Calculated properties

- reaction Al(acac)* → Al* + acac* on Al/Cu-terminated η2-CuAl(001) (axes b < c < a), acac: acetylacetonate: rev-vdW-DF2 (remark: DFT didn't follow the whole path) Al-O distance in the transition state (breaking bond) 1.79 Å, magnitude of the transition state's imaginary frequency (rigid slab) 66 cm-1, zero-point correction to the forward barrier 0.00 eV